| compound | symmetry | case | method | remark | result |
|---|---|---|---|---|---|
| Ni₃Sn₂In intermetallic | No. 63 | - | r²SCAN | - | mean density of states in a window of roughly ±0.4 eV centred on EF 0.486 states/eV per atom |
| scandium titanium bismuth phosphide (ScTi₃Bi₂P₂) | No. 156 | P3m1 order with 26% unlike pairs | GGA-PBEsol | doubtful: a label or description may not fit the structure that was computed | mean density of states in a window of roughly ±0.4 eV centred on EF 0.629 states/eV per atom; energy measured from that of the P3m1 ordering with an unlike-pair fraction of 24% -0.546 meV atom⁻¹ |
| magnesium palladium oxide (MgPd₄O₈) | No. 166 | +3.6% shear strain between [11-20] and [1-100] | r2SCAN+rVV10 | doubtful: the cells may differ in a second way, such as a distortion that only some of them made, so their differences needn't come from the stated change | mean density of states in a window of roughly ±0.4 eV centred on EF 0.457 states/eV per atom |
| vanadium chromium silicide (V₄CrSi₃) | No. 140 | on the lattice of Mo4CrSi3 | r²SCAN | - | mean density of states in a window of roughly ±0.4 eV centred on EF 0.837 states/eV per atom |